Computed values

Within RPBE//rev-vdW-DF2, the NCCN/Ru(0001) adsorption system (remark: the same calculation in rev-vdW-DF2 missed its lab check) is found to have a reaction energy to form it from the gases NH3, CH4 and H2 of 5.53 eV.